Calculated properties

Within HSE06+D3(BJ), an atomically thin sheet of In2Te3 (P1, triclinic) (layer count 3) is found to have a calculated min. direct gap of 0.663 eV. Experiment gives bulk In2Te3 (F-43m) a smallest direct gap of 1.14 eV (298 K).
Within BEEF-vdW, the (001) surface of HfPt2Cu (Pmmn) (9.6 Å film) is found to have a WF of 5.06 eV.
Within PET-OMat-S (machine-learned potential), RhCoPt2(11-20) (R-3m, rhombohedral) (8.1 Å thick film) is found to have a surface energy of 2.28 J/m².
Ti4Pt2SiGe3 (Amm2) was studied in PBEsol, where its DOS near E_F (about ±0.4 eV) equals 0.667 states/eV per atom, its Hill shear modulus equals 87.09 GPa, its modulus of elasticity (Hill average) equals 222.7 GPa, its max. Γ phonon freq. (computed cell) equals 406.0 cm^-1, its mixing enthalpy with respect to P4/mbm Ti2PtSi2 and P4/mbm Ti2PtGe2 equals 0.754 meV per atom and its Poisson's ratio ν_H in the Hill approximation equals 0.279.
Within r2SCAN, a neutral P-site vacancy (V_P) in CaPt7Sb2P2 (I4/mmm, tetragonal) (24-atom supercell, referenced to the pure elements) is found to have a ΔE_f of 3.01 eV.
Li2UTe3 (C2/m) was studied in r2SCAN, where its maximum site-projected spin moment equals 2.245 μ_B.
Au5Cu3(110) (P4/mmm, tetragonal) (4.0 Å thick film) was studied in r2SCAN, where its DOS near E_F (about ±0.2 eV) equals 0.295 states/eV per atom.
SrY4Se5 (R-3m, rhombohedral) was studied in r2SCAN, where its DOS near E_F (about ±0.4 eV) equals 0.399 states/eV per atom.